[SevenNet-0 (machine-learned potential)] tetragonal Al4 W1 (I4/m), biaxial ε_∥ = -2.4%, (100) plane: volume = 15 Å³/atom
[PBE] orthorhombic Mg4 S2 Se1 Te1 (Cmmm): volume = 21 Å³/atom